Calculated properties

Compound  System  Functional  Remark  Initial-state chemical shift of the O 1s binding energy from its mean in the defect-free film [eV]  Initial-state oxygen 1s core-electron binding energy minus that of the same atom without the defect [eV]
amorphous phase of InGaZnO<sub>4</sub> (270 K/ps quench)  O atom (bonded to 2 In and 2 Ga; to 2 In, 1 Ga and 1 Zn without the defect; 3.61 Å from the defect) at interstitial H (charge -1; as H on metal; nearest metals Zn at 1.7 Å, In at 1.8 Å, Zn at 2.9 Å, Ga at 3.2 Å and In at 3.4 Å)  r2SCAN  not checked against measurements; a learned potential made the glass; usually not the lowest form at this charge; includes a lasting rearrangement of the glass; without the cell's charged background, about 0.2 eV higher per unit of positive charge; with the core hole its sign may differ  -0.17  -0.52